Calculated properties

monoclinic cesium lithium plutonium bromide CsLiPuBr₅ [C2/c] was studied in r2SCAN+U, where its average Bader volume per Cs atom equals 40.5 Å3, its average Bader volume per Li atom equals 4.1 Å3, its average Bader volume per Pu atom equals 21.6 Å3 and its average Bader volume per Br atom equals 44.9 Å3.

Within r²SCAN, monoclinic Ba₂GeSi [P2₁/m] is found to have an average Bader volume per Ba atom of 31.1 Å3, an average Bader volume per Ge atom of 34.0 Å3 and an average Bader volume per Si atom of 33.2 Å3.